{"formula": "ScRh3Si7 (scandium rhodium silicide)", "sg": "R-3c", "case": "dilute-limit P incorporation", "xc": "DFT-r2SCAN", "remark": "it replaces Si", "heat of solution at saturation [eV]": 2.01, "change of volume [Å³ per solute atom]": -0.3}
{"formula": "TaSiAs (001)", "sg": "P4/nmm", "case": "outermost layer As, subsurface Ta", "xc": "DFT-r2SCAN", "outer atoms move out from slab middle (As) [Å]": 0.03}
{"formula": "3C-SiC", "case": "W diffusing interstitially, 1+ charge state, unpaired electrons: 1", "xc": "RPA+ on HSE06's orbitals", "remark": "HSE06's own value at that k-point differs by 0.38 eV from that with the cell's usual sampling, so the defect's levels disperse or its state differs; this method missed its lab check", "migration barrier (in all three dimensions) [eV]": 1.61}
{"formula": "LaY2TaO7", "sg": "Cmcm", "case": "(110) surface, ending in half a plane of O over 2 O and Y, from the bulk band edges", "xc": "DFT-r2SCAN", "electron affinity [eV]": 2.15}
{"formula": "Ru2Al3", "sg": "I4/mmm", "case": "(101) surface, ending in half a plane of Al over Al and Ru", "xc": "DFT-r2SCAN", "tensile surface stress averaged over directions [N/m]": 2.0}
{"formula": "Mg0.25Zn0.75TiO3", "sg": "R-3", "case": "random substitutional alloy", "xc": "DFT-HSE06", "theoretical band gap with spin-orbit coupling [eV]": 4.82, "theoretical least direct gap [eV]": 4.88, "theoretical gap bowing [eV]": 0.50}
{"formula": "TiY4O4Se4 (010)", "sg": "C2/m", "case": "outermost layer Se (out of TiY4O4Se4), subsurface Y4TiO4Se3 (out of TiY4O4Se4) and TiY4O4Se4, from the bulk band edges", "xc": "DFT-HSE06", "ionization potential [eV]": 6.03}
{"formula": "CrN2", "sg": "P63/mmc", "case": "(10-10) surface, ending in Cr over 4 N, from the bulk band edges", "xc": "DFT-HSE06", "ionization potential [eV]": 4.24}
{"formula": "Y4GeO8 (110)", "sg": "Pnma", "case": "outermost layer YO, subsurface O, from the bulk band edges", "xc": "DFT-r2SCAN", "ionization potential [eV]": 4.53}
{"formula": "LaRh2P2", "sg": "P4/nmm", "case": "(101) surface, ending in P over Rh", "xc": "DFT-r2SCAN", "tensile surface stress averaged over directions [N/m]": 0.9}
{"formula": "ZrCoP (zirconium cobalt phosphide)", "sg": "Pnma", "case": "(100)-oriented surface, outermost layer P, subsurface Co", "xc": "DFT-r2SCAN", "surface energy [J/m2]": 2.39}
{"formula": "PdBi0.5Te0.5", "sg": "P63/mmc", "case": "random substitutional alloy", "xc": "DFT-r2SCAN", "volume [Å³/atom]": 22.2}
{"formula": "cassiterite (SnO2)", "case": "Ta substitutional on Sn adjacent to a vacancy on the O sublattice", "xc": "DFT-HSE06", "net spin moment (charge +3) [μB]": 0, "net spin moment (charge +1) [μB]": 0}
{"formula": "Ca2Sn3O8", "sg": "C2/m", "case": "(100) surface, ending in Ca over 4 O", "xc": "DFT-r2SCAN", "surface energy [J/m2]": 0.85}
{"formula": "Cs2Ac2ZrSe6 (cesium actinium zirconium selenide)", "sg": "C2/m", "case": "Mg substitutional on Ac", "xc": "r2SCAN+rVV10 with HSE06 band edges", "zero phonon line (electron capture at charge 0) [eV]": 1.62, "relaxation energy (electron capture at charge 0) [eV]": 0.92, "mean phonon energy (electron capture at charge 0) [meV]": 19, "lower bound on the Huang Rhys factor (electron capture at charge 0)": 47.9, "classical barrier to nonradiative capture (electron capture at charge 0) [eV]": 0.13, "emission peak if radiative (electron capture at charge 0) [eV]": 0.69}
{"formula": "Mg2HfO4 (magnesium hafnium oxide)", "sg": "C2/m", "case": "vacancy on the O sublattice, 4i site at (0.16, 0, 0.32)", "xc": "r2SCAN with HSE06 band edges", "remark": "further charges may be stable", "zero phonon line (hole capture at charge +1) [eV]": 3.09, "relaxation energy (hole capture at charge +1) [eV]": 1.37, "mean phonon energy (hole capture at charge +1) [meV]": 54, "lower bound on the Huang Rhys factor (hole capture at charge +1)": 25.5, "classical barrier to nonradiative capture (hole capture at charge +1) [eV]": 0.54, "emission peak if radiative (hole capture at charge +1) [eV]": 1.72}
{"formula": "SnCdAsP (10-11)", "sg": "R3m", "case": "outermost layer half a plane of As, subsurface Sn", "xc": "r2SCAN+rVV10", "work function [eV]": 5.10}
{"formula": "Cu3Si (copper silicide)", "sg": "I4/mmm", "case": "(101)-oriented surface, outermost layer Cu, subsurface Cu and Si", "xc": "DFT-r2SCAN", "work function [eV]": 4.27}
{"formula": "SnGe2F8", "sg": "C2/m", "xc": "r2SCAN+rVV10", "exfoliation energy [meV/Å²]": 14.4, "exfoliation energy [meV/atom]": 43, "layer ionisation energy [eV]": 7.36, "layer electron affinity [eV]": 3.26}
{"formula": "Ba-Ca compound Ba13Ca2", "sg": "P-1", "case": "(023)-oriented surface, outermost layer Ba13Ca2, subsurface Ba13Ca2", "xc": "DFT-r2SCAN", "surface energy [J/m2]": 0.32}
{"formula": "cubic perovskite SrFeO3", "sg": "Pm-3m", "case": "(110) surface, ending in half a plane of O over SrFeO", "xc": "DFT-r2SCAN", "work function [eV]": 5.77}
{"formula": "monoclinic HfO2", "sg": "P21/c", "case": "Lu on Hf's site next to N on O's site", "xc": "DFT-HSE06", "remark": "the host may rearrange around Lu_Hf–N_O(+2); another spin is within 0.1 eV", "net spin moment (charge +2) [μB]": 0}
{"formula": "C9H4MnN2O4", "sg": "P21/c", "case": "(001) surface, ending in H (out of CH2) over N (out of NH), C, H (out of NH), C, N, CH (out of CH2) and C", "xc": "r2SCAN+rVV10", "moment within spheres of topmost atoms (Mn) [μB]": 4.03}
{"formula": "K2NaGaP2 (potassium sodium gallium phosphide)", "sg": "Ibam", "case": "(010)-oriented surface, outermost layer K, subsurface P, from the bulk band edges", "xc": "DFT-HSE06", "electron affinity [eV]": 0.16}